First-principles data

Crystal	Case	Theory	Remark	Result
amorphous indium gallium oxide (In:Ga = 1:5 in atomic ratio) with interstitial hydrogen	180-atom supercell, sample 1, EF at the CBM, referenced to ½H₂	HSE06	a learned potential made the glass; not checked against measurements; includes a lasting rearrangement of the glass	formation energy at the most stable site (charge -1, as a hydroxyl beside two trapped electrons) 0.36 eV
interstitial H in amorphous InGaZnO4 of low density (5.24 g/cm³)	168-atom sample no. 7, Fermi level at the conduction band minimum, against ½H2	DD-PBE0	a learned potential made the glass; not checked against measurements	formation energy at the most stable site (charge +1) -0.65 eV; formation energy at the most stable site (charge -1, counting only the hydride at -1) -0.21 eV
amorphous indium silicon oxide (In:Si = 5:1 in atomic ratio) with interstitial hydrogen	155-atom supercell, sample 2, EF at the CBM, referenced to ½H₂	HISS	a learned potential made the glass; not checked against measurements	formation energy at the most stable site (charge +1) -1.30 eV; formation energy at the most stable site (charge -1, counting only the hydride at -1) 0.11 eV
amorphous indium titanium oxide (In:Ti = 5:1 in atomic ratio) with interstitial hydrogen	155-atom supercell, sample 5, EF at the CBM, referenced to ½H₂	DD-PBE0	a learned potential made the glass; not checked against measurements	formation energy at the most stable site (charge +1) -0.74 eV; formation energy at the most stable site (charge -1, counting only the hydride at -1) 0.52 eV; formation energy at the most stable site (charge -1, as a hydroxyl beside two trapped electrons) -0.20 eV
vacant O site in amorphous Ga–Zn oxide (Ga:Zn = 1:5)	150-atom supercell, sample 6, EF at the CBM, referenced to ½O₂	r²SCAN	a learned potential made the glass; not checked against measurements	formation energy at the most stable site (charge +2) 1.98 eV
amorphous indium gallium oxide (In:Ga = 1:2 in atomic ratio) with interstitial hydrogen	180-atom supercell, sample 8, EF at the CBM, referenced to ½H₂	DD-PBE0	a learned potential made the glass; not checked against measurements	formation energy at the most stable site (charge -1, counting only the hydride at -1) 0.25 eV
interstitial H in amorphous In2O3 (in cells of 150 atoms)	150-atom supercell, sample 4, EF at the CBM, referenced to ½H₂	HSE06 (relaxed in HSE06)	a learned potential made the glass; not checked against measurements	formation energy at the most stable site (charge +1) -1.73 eV; formation energy at the most stable site (charge -1, counting only the hydride at -1) 1.33 eV
O-site vacancy in amorphous quaternary In–Ga–Zn–O, In:Ga:Zn = 2:1:1	171-atom supercell, sample 5, EF at the CBM, referenced to ½O₂	HISS	a learned potential made the glass; not checked against measurements	formation energy at the most stable site (charge +2) 2.74 eV
H at an interstitial site in amorphous In-Ga-Zn oxide (In:Ga:Zn = 1:2:1 at. ratio)	171-atom supercell, sample 4, EF at the CBM, referenced to ½H₂	HSE06 (relaxed in HSE06)	a learned potential made the glass; not checked against measurements	formation energy at the most stable site (charge -1, as a hydroxyl beside two trapped electrons) 0.27 eV